At the DFT-r2SCAN level, ZnTe (zinc telluride) (F-43m) (in tension along [110], other stresses relaxed) shows a distance between the Zn-Te neighbours that the load stretches most (at 0% tensile strain) of 2.648 Å, a distance between the Zn-Te neighbours that the load stretches most (at 1% tensile strain) of 2.656 Å, a distance between the Zn-Te neighbours that the load stretches most (at 2.5% tensile strain) of 2.667 Å, a distance between the Zn-Te neighbours that the load stretches most (at 5% tensile strain) of 2.689 Å, a distance between the Zn-Te neighbours that the load stretches most (at 7.5% tensile strain) of 2.715 Å and a distance between the Zn-Te neighbours that the load stretches most (at 10% tensile strain) of 2.742 Å.